Calculated properties

1. hydroxylated monoclinic HfO2(-111), with 2.3 terminal OH and 2.3 bridging OH per nm², C atom (bonded to O and 3 C) of intact adsorbed tBuOH, coverage 0.76 per nm²: r²SCAN ΔSCF on r²SCAN+rVV10 geometries (remark: its lab check passed, but had no case like this) core-level C 1s binding energy (from the vacuum level of the adsorbate-free surface, calibrated to one measured line) 291.91 eV
2. α-cristobalite SiO2(101) with 4.9 Q³ silanols/nm², C atom (in C2H6OSSb; bonded to 2 H, O and C) of the adsorbed product of the step O-Sb(OEt)2* + H2S → O-Sb(OEt)(SH)* + EtOH (earlier: Sb(OEt)3 binds at O-H and loses OEt as EtOH), coverage = 0.61/nm2: r²SCAN ΔSCF on r²SCAN+rVV10 geometries (remark: its lab check passed, but had no case like this; the product may have lower forms; less sure, as electrons probably drifted into a level that the hole pulls down) core-level C 1s binding energy (from the vacuum level of the adsorbate-free surface, calibrated to one measured line) 292.01 eV
3. hydroxylated (001) surface of anatase TiO2 with 4.7 terminal OH groups per nm², C atom (in C2H3O2; bonded to 2 O and C) of the adsorbed product of the step OH* + AcOH → OAc* + H2O, coverage = 0.78/nm2: HSE06 ΔSCF on r²SCAN+rVV10 geometries (remark: the real surface's full reconstruction is left out; the product may have lower forms; less sure, as electrons probably drifted into a level that the hole pulls down) core-level C 1s binding energy (from the vacuum level of the adsorbate-free surface, calibrated to one measured line) 294.61 eV
4. bare Ru(0001), C atom (bonded to 2 H, N and C; one of 8 alike) of intact adsorbed Hf(NEt2)4, coverage 0.63 per nm²: RPBE ΔSCF on r²SCAN+rVV10 geometries (remark: its lab check passed, but had no case like this) core-level C 1s binding energy (from the Fermi level, calibrated to one measured line) 285.52 eV
5. bare Si(111), with adatoms and rest atoms (2×2), C atom (in C5H7O2; bonded to H and 2 C) of reacted acetylacetone (enol) (split into C5H7O2 (on Si) and H (on Si)), coverage 0.65 per nm²: PBEsol ΔSCF on r²SCAN+rVV10 geometries (remark: the real surface's full reconstruction is left out; other products may be lower; less sure, as electrons probably drifted into a level that the hole pulls down) core-level C 1s binding energy (from the vacuum level of the adsorbate-free surface, calibrated to one measured line) 289.65 eV
6. adsorbate-free wurtzite-type ZnO(10-10), C atom (bonded to H and 2 O, and to O of the surface) of intact adsorbed HCOOH, coverage = 0.75/nm2: r²SCAN ΔSCF on r²SCAN+rVV10 geometries (remark: at best metastable, as a reacted form is lower) core-level C 1s binding energy (from the vacuum level of the adsorbate-free surface, calibrated to one measured line) 293.92 eV
7. bare β-Si3N4(0001), C atom (bonded to 3 H and N; C-N 1.45 Å; one of 3 alike) of intact adsorbed Zr(NEtMe)4, coverage 0.67 per nm²: PBEsol ΔSCF on r²SCAN+rVV10 geometries (remark: its lab check passed, but had no case like this; the surface is metastable, as it has a lower form; partly dissociated, with a bond stretched by over 18%) core-level C 1s binding energy (from the vacuum level of the adsorbate-free surface, calibrated to one measured line) 291.19 eV
8. amorphous Al2O3 bearing 7.2 OH groups per square nanometer, C atom (in C16H41N4Ta; bonded to 2 H, N and C; one of 6 alike) of reacted Ta(NtBu)(NEt2)3 (turned into C16H41N4Ta (with H2 from the slab, on O)), coverage = 0.45/nm2: HSE06 ΔSCF on r²SCAN+rVV10 geometries (remark: its lab check passed, but had no case like this; one small patch, and a learned potential made the glass; the surface is metastable, as it has a lower form; other products may be lower) core-level C 1s binding energy (from the vacuum level of the adsorbate-free surface, calibrated to one measured line) 290.88 eV